Calculated properties

KNaO [P4/nmm] by r2SCAN -> pressure coefficient of the mean refractive index -2.95 10⁻³ per GPa, maximum stress-optic constant C 5.79 per TPa, maximum acousto-optic figure of merit M_2 for longitudinal waves 1.09 10⁻¹⁵ s³/kg, maximum n⁷p²/(ρv) for Brillouin scattering 17.2 10⁻⁹ m² s/kg
2H-NbSe₂ [P6₃/mmc, hexagonal] by r2SCAN -> theoretical density 5.91 g/cc, decomposition energy (negative if stable) -57 meV atom⁻¹, cohesive energy per atom 4.84 eV/atom, N(E_F) 0.29 per eV per atom [experiment: density 6.3 g/cm³ (2H)]
monoclinic CsNaLi₃Cl₅ [Pm, monoclinic] by r²SCAN, of the electrons alone, at long wavelengths -> n 1.555, Δn 0.005
triclinic NbOI₂ [P-1, triclinic] by r²SCAN+rVV10 -> static ε_r 15.6
CsCl-type TiRu by linear response in r²SCAN -> electron-phonon mass enhancement parameter λ at the r2SCAN level 0.13
tetragonal Nd₂Ti₂O₅S₂ [I4/mmm, tetragonal] by HSE06 -> theoretical density 5.14 g/cc
SrLuTcH6 [P63mc] by r²SCAN, static, by perturbation theory -> powder-averaged static SHG coefficient 17.52 pm/V, maximum static SHG coefficient for parallel polarizations 19.95 pm/V
MgP4 [P21/c] by r²SCAN+rVV10 with independent particles and HSE06's gap, where absorption reaches 1 per μm (remark: by direct transitions alone, 0.66 eV above the indirect gap) -> photon energy at α = 1 × 10⁴ cm⁻¹ 1.82 eV
LiAg2CoF6 [P-1] by r²SCAN+U -> magnetic moment per atom 0.00 Bohr magnetons per atom
trigonal CaSn₂S₃ [P-3m1, trigonal] by r2SCAN (remark: without LO-TO splitting) -> highest optical phonon frequency at Γ 259 cm⁻¹
hexagonal LaPd₅ [P6/mmm, hexagonal] by PBEsol -> formation energy -0.55 eV/atom
orthorhombic Ca₄Y₂NiPt [Amm2, orthorhombic] by r2SCAN -> magnetic moment per atom 0.19 Bohr magnetons per atom
trigonal Pb₂(BO₃)F [P321, trigonal] by r²SCAN+rVV10 -> computed VBM–CBM gap 3.14 eV
monoclinic KSbSe₂ [C2/c, monoclinic] by DD-r²SCANH with spin-orbit coupling -> computed VBM–CBM gap 2.07 eV
BaAu2Sb2 [I4/mmm] by r2SCAN -> bandwidth of hyperbolic dispersion 0.63 eV, CIELAB chroma 15, CIE L* 74, a* 11, b* value 10, lowest plasma energy ħω_p over all polarisations 3.76 eV
Na5Pt2H6Cl [I-4m2] by PBEsol -> magnetic moment per atom 0.00 Bohr magnetons per atom
tetragonal LaAuSb₂ [P4/nmm, tetragonal] by PBEsol -> magnetic moment per atom 0.00 Bohr magnetons per atom
rhombohedral Si₆XeO₁₂ [R-3, rhombohedral] by r2SCAN -> magnetic moment per atom 0.00 Bohr magnetons per atom
LiBiPt2O4 [P4/nmm] by HSE06 -> computed VBM–CBM gap 1.25 eV
orthorhombic ThBC [Cmcm, orthorhombic] by r²SCAN+rVV10 -> magnetic moment per atom 0.00 Bohr magnetons per atom
TaO [Pm-3m] by r2SCAN -> magnetic moment per atom 0.00 Bohr magnetons per atom
CuC6N4H8 [Fdd2] by HSE06, on the structure from r²SCAN -> electronic contribution to the relative permittivity at the HSE06 level 2.64
hexagonal BaPd₃In₂ [P6mm, hexagonal] by r2SCAN -> theoretical density 8.62 g/cc, decomposition energy (negative if stable) -43 meV atom⁻¹, cohesive energy per atom 3.90 eV/atom, N(E_F) 0.28 per eV per atom
orthorhombic K₂HI₂O₆Cl [Pca2₁, orthorhombic] by r2SCAN -> formation energy -1.01 eV/atom
orthorhombic LiBaPbSn [Cmcm, orthorhombic] by PBEsol -> ρ(300 K) 40.9 micro-ohm cm
MgIrSn [P4/nmm] by r2SCAN -> theoretical density 9.50 g/cc, cohesive energy per atom 4.42 eV/atom, N(E_F) 0.387 per eV per atom
YCr2Si2C [P4/mmm] by r²SCAN, from the optical spectrum -> intraband plasma frequency 2.58 eV
tetragonal SrNi₂P₂ [P4/mmm, tetragonal] by r2SCAN -> mean atomic volume 16.7 Å3/atom
T2-MgAl₂C₂ [P-3m1, trigonal] by DD-r²SCANH -> computed VBM–CBM gap 2.83 eV
tetragonal SrErMg₂ [P4/mmm, tetragonal] by PBEsol, Reuss's bound at 300 K -> Reuss-averaged bulk modulus at 300 K (PBEsol) 28.9 GPa
rhombohedral Rb₂K₂BeAs₂ [R-3m, rhombohedral] by an independent-particle absorption spectrum (r²SCAN, shifted to HSE06's gap) -> ε_∞ (IPA) 4.72, polarization anisotropy of the absorption onset 0.09 eV, computed offset of the absorption edge above E_g 0.85 eV
tetragonal YNi₂Ge₂ [I4/mmm, tetragonal] by r2SCAN -> spectrally averaged (700–1350 nm) volume-normalised absorption of a small nanosphere in water 8.8 μm² per μm³, spectrally averaged (400–700 nm) volume-normalised absorption of a small nanosphere in water 19.7 μm² per μm³